Compound & Space group & Functional & Result \\
\hline
CsKFe$_{2}$Br$_{8}$ & P$\bar{1}$, #2 & r²SCAN+U+rVV10 & distance to the next valence band of its spin 0.00 eV \\
MoFe2ZnN & P4/mmm & r²SCAN & field gradient Vzz (Zn) 4.95 ×10²¹ V/m²; field gradient's asymmetry (Zn) 0.07; quadrupole coupling size (Zn) 14.6 MHz; highest NQR line (Zn) 4.38 MHz; field gradient Vzz (N) -2.68 ×10²¹ V/m²; field gradient's asymmetry (N) 0.00 \\
C26H22CuN8O12 & P-1 & r²SCAN+rVV10 & site moments (Cu) 0.67 μB \\
BaNi$_{4}$Si$_{4}$ & I4/m, #87 & r²SCAN & theoretical band gap 0.00 eV \\
GaV$_{4}$Te$_{4}$Se$_{4}$ & F$\bar{4}$3m, #216 & r²SCAN shifted to the HSE06 gap & refractive index at long wavelengths 3.52; electronic permittivity 12.4; refractive index at 589 nm 4.06; onset of direct absorption at 1 per μm 1.22 eV; theoretical onset above band gap 0.53 eV; onset of direct absorption at 10 per μm 1.69 eV \\
Ti$_{2}$Mn$_{2}$RhIrAl$_{2}$ & P$\bar{4}$m2, #115 & r²SCAN & resistivity times mean free path along worst axis 125 ×10⁻¹⁶ Ω m² \\
MnPdCuGa & F$\bar{4}$3m, #216 & r²SCAN & plasma frequency 7.20 eV; rms Fermi velocity 8.81 ×10⁵ m/s; resistivity times mean free path 8.86 ×10⁻¹⁶ Ω m²; spin polarisation of current 45 % \\
FeTe$_{3}$O$_{7}$Cl & P2$_{1}$/c, #14 & r²SCAN+U+rVV10 & electron density of states mass 16 m_e; effective density of conduction states at 300 K 1.6e+21 per cm³; distance to the next conduction band of its spin 0.00 eV; hole mass 4.7 m_e; hole density of states mass 5.9 m_e; effective density of valence states at 300 K 3.6e+20 per cm³ \\